Computed values

At the PET-MAD-S 1.6 (machine-learned potential) level, tetragonal Na2Mg2PAs in P4mm, No. 99 shows an elastic modulus C44 of 26.06 GPa, a Poisson's ratio (Voigt–Reuss–Hill average) of 0.202, a longitudinal wave speed c_L in a polycrystal of 5.612 km/s, a speed of sound (shear waves, polycrystal) of 3.429 km/s and a Θ_D (elastic) of 402.6 K. According to DFT-r2SCAN, trigonal In5AlAs6 in P3m1, No. 156 has a mean atomic volume of 28 Å3/atom. According to DFT (LDA), cubic MoZn4 in Im-3m, No. 229 has a formation energy per atom of 0.7 eV/atom. According to DFT-PBEsol, tetragonal NbZr4TiN6 in P4mm, No. 99 has an elastic modulus C33 of 584.7 GPa, an elastic modulus C44 of 118.9 GPa, a Poisson's ratio (Voigt–Reuss–Hill average) of 0.256, a longitudinal wave speed c_L in a polycrystal of 8.242 km/s, a speed of sound (shear waves, polycrystal) of 4.723 km/s and a Θ_D (elastic) of 697.8 K. At the r2SCAN+SOC level, tetragonal Rb4Sr4AsPBi2 in I4mm, No. 107 shows a formation energy per atom of -0.9 eV/atom. At the DFT-PBEsol level, monoclinic SnSi3Ge4 in Pm, No. 6 shows a lowest Γ-point phonon frequency excluding acoustic modes (imaginary reported as negative) of 65.06 cm^-1. At the DFT-PBEsol level, trigonal KAgSnCl6 in P312, No. 149 (remark: doubtful) shows a direction-averaged hole mass m_h (harmonic mean) of 3.087 m_e. According to HISS+SOC, rhombohedral Lu2AsBi in R-3m, No. 166 has a lowest Γ-point phonon frequency excluding acoustic modes (imaginary reported as negative) of 86.21 cm^-1.